When Re on In's site in zinc-blende InP (F-43m) (net spin 1 μB at charge +1 and 0 μB at charge 0) is calculated with HISS (remark: such values missed their lab check), the structural relaxation energy of the q = +1 state from the atomic positions of the q = 0 state is 0.11 eV, the Huang-Rhys parameter for charge state +1, from the relaxed geometry of charge state 0 is 5.1, the energy of the effective phonon mode at charge +1, 1D configuration coordinate for the +1/0 transition is 18 meV, the structural relaxation energy of the q = 0 state from the atomic positions of the q = +1 state is 0.11 eV, the Huang-Rhys parameter for charge state 0, from the relaxed geometry of charge state +1 is 5.1 and the energy of the effective phonon mode at charge 0, 1D configuration coordinate for the +1/0 transition is 19 meV.
We ran DFT-r2SCAN on carbon incorporated on the aluminum sublattice in corundum (Al<sub>2</sub>O<sub>3</sub>) (M<sub>tot</sub> = 0 μ_B at q = -1, M<sub>tot</sub> = 1 μ_B at q = -2, metastable state at q = -1) (remark: it has rearranged away from the named sites; one charge is never the lowest (negative U); such values missed their lab check) and found that its structural relaxation energy of the q = -1 state from the atomic positions of the q = -2 state is 2.18 eV and its structural relaxation energy of the q = -2 state from the atomic positions of the q = -1 state is 2.27 eV.
When the complex formed by calcium incorporated on the aluminum sublattice and the aluminum vacancy in wurtzite AlN (P6<sub>3</sub>mc, hexagonal) (spin state with total moment 1 μB for defect charge +1 and 0 μB for defect charge 0) is calculated with DFT-HSE06 (remark: the same atoms are lower as another defect; such values missed their lab check), the structural relaxation energy of the q = +1 state from the atomic positions of the q = 0 state is 0.65 eV, the Huang-Rhys parameter for charge state +1, from the relaxed geometry of charge state 0 is 11, the energy of the effective phonon mode at charge +1, 1D configuration coordinate for the +1/0 transition is 47 meV, the structural relaxation energy of the q = 0 state from the atomic positions of the q = +1 state is 0.82 eV, the Huang-Rhys parameter for charge state 0, from the relaxed geometry of charge state +1 is 14 and the energy of the effective phonon mode at charge 0, 1D configuration coordinate for the +1/0 transition is 51 meV.
When the complex formed by lithium incorporated on the gallium sublattice and hydrogen at an interstitial site in beta-Ga<sub>2</sub>O<sub>3</sub> (Ga site with O coordination number 4 and average bond distance 1.84 Å, supercell moment 2 μB for charge +1, 1 μB for charge 0) is calculated with HISS (remark: such values missed their lab check), the structural relaxation energy of the q = +1 state from the atomic positions of the q = 0 state is 1.37 eV, the Huang-Rhys parameter for charge state +1, from the relaxed geometry of charge state 0 is 32, the energy of the effective phonon mode at charge +1, 1D configuration coordinate for the +1/0 transition is 38 meV, the structural relaxation energy of the q = 0 state from the atomic positions of the q = +1 state is 1.52 eV, the Huang-Rhys parameter for charge state 0, from the relaxed geometry of charge state +1 is 32 and the energy of the effective phonon mode at charge 0, 1D configuration coordinate for the +1/0 transition is 44 meV.